Tm₂Co₂Al (space group Immm, #71) by r2SCAN (remark: 4f moments left out) -> volume scaling exponent of the magnetic moment 3.57, bulk modulus (K) 91.0 GPa
Ti₆Co₇Ga₁₆ (space group I4/mmm, #139) by r2SCAN -> volume scaling exponent of the magnetic moment 11.0
La3SnSi (space group Cmmm) by r2SCAN -> volume scaling exponent of the magnetic moment 1.48, bulk modulus (K) 53.0 GPa
CoPtIrO6 (space group P-31c) by r2SCAN+U -> volume scaling exponent of the magnetic moment 0.47, bulk modulus (K) 136 GPa